Computed values

- ScBi2AlO6(010) (P21/c, monoclinic), 11.2 Å film: r2SCAN calculated minimum vertical band gap 2.958 eV
- Co3Ni (P-6m2): PBEsol mean density of states in a window of roughly ±0.4 eV centred on EF 1.014 states/eV per atom, spin polarisation of the electronic states near the Fermi level -59.74 %, maximum site-projected spin moment 1.622 Bohr magnetons
- SiC (P3m1, trigonal), Re_{Si} (site 1 of 5), 1 in 20: DSH (remark: doubtful: a hybrid seldom loses a moment, so this one has probably kept a false state from its start) calculated largest Eg near the Fermi energy 0.967 eV, calculated HOMO-LUMO energy gap ΔEHL 0.000 eV, total spin magnetic moment of the cell 0.000 Bohr magnetons, maximum site-projected spin moment 0.000 Bohr magnetons [observed: undoped SiC (4H): band gap 3.2 eV (approximate value)]
- IrSb2(010) (P21/c, monoclinic), 9.8 Å film: r2SCAN vacuum work function 4.80 eV
- La2Pt4NiGa3 (P-4m2, tetragonal), neutral V_{Ga} (5-fold site), 30-atom cell, from the pure elements: PBEsol ΔEf 2.23 eV
- V5Sb4 (I4/m), Mo substituting for V (12-fold site), 1 in 15: r2SCAN mean density of states in a window of roughly ±0.4 eV centred on EF 0.676 states/eV per atom
- Ta2NbSi2 (P4/mbm), (100) surface, 13.4 Å film: WC vacuum work function 4.48 eV
- Na2In2SiS6 (Cc, monoclinic), Sb_{S} (site 1 of 6), 1 in 24: HSE06 lattice constant a 12.01 Å, lattice parameter b 8.106 Å, c 12.49 Å, mean distance between the dopant and its 4 nearest neighbours 2.956 Å, volumetric strain based on volume per atom 2.513 %